Computed values

Crystal, Symmetry, System, Theory, Remark, Workfunction [eV]
Fe3Ga, -, "slab cut parallel to the (111) plane, about 8 Å thick, with Pt for the outermost Fe", RPBE, -, 4.7
NbWS4, "Cm, no. 8", "2D form, 1 layer", DFT (LDA), -, 6.2
Ti3Pb, -, "(0001) film, about 10 Å thick, with Sn for the outermost Pb", DFT (LDA), doubtful, 4.5
Pd3In(111) surface, "Pm-3m, no. 221", 6.8 Å film, DFT-r2SCAN, -, 4.7
fluorite-type LuH2(111) surface, "Fm-3m, no. 225", 14.5 Å film, PBE+D3, -, 3.0
Cs4NF(010) surface, "C2/m, no. 12", 9.0 Å film, DFT-PBE, doubtful, 1.8
TiAl, -, "slab cut parallel to the (110) plane, about 10 Å thick ({100} on the underlying cubic axes), with Co for the outermost Al", DFT-PBE, -, 3.7
RhCoAl2(110) surface, "P4/mmm, no. 123", 4.2 Å film, DFT-PBE, -, 4.7
HfAl, -, "slab cut parallel to the (11-20) plane, about 8 Å thick", DFT-PBE, -, 3.2
FeTeS(100) surface, "Pmn2_1, no. 31", 5.4 Å film, LAK, doubtful, 4.9
WTiTe2Se2, -, 2D form, DFT-PBE, doubtful, 5.0
TaNb3N4(100) surface, "Imm2, no. 44", 7.4 Å film, DFT-PBEsol, -, 4.1
TiMo(010) surface, "Cmmm, no. 65", 18.4 Å film, DFT (LDA), -, 4.9
PdAuSn8(010) surface, "C222, no. 21", 11.5 Å film, DFT-r2SCAN, -, 4.1
Hf3CN2, I4/mmm, "(110) surface, 9.2 Å film", DFT-r2SCAN, -, 2.4
MgPdO2(10-10) surface, "R-3m, no. 166", 4.4 Å film, DFT-PBEsol, -, 4.9